Simulation summary

crystal, theory, remark, result
trigonal actinium oxide (0001) grown on hexagonal molybdenum ditelluride (0001), r2SCAN+rVV10, -, work of separation 0.380 J/m²; shortest distance across 3.28 Å; interface dipole -0.0939 eV
C49 zirconium disilicide (021) grown on cubic cesium auride (110), r2SCAN+rVV10, this method failed a lab check: work of separation, work of separation 1.02 J/m²
MoN-terminated molybdenum mononitride (112̄0) with a rhodium(001) overlayer, r2SCAN+rVV10, -, work of separation 4.34 J/m²; work of adhesion (at most twice the metal's surface energy) 4.34 J/m²; contact angle 65.8 degrees; spacing 1.91 Å
R-3c AlF3(01-12) on Pmc21 AlGaN2(010) [wurtzite (10-10)], r2SCAN+rVV10, -, work of separation 0.954 J/m²; shortest distance across 1.90 Å; interface dipole 2.03 eV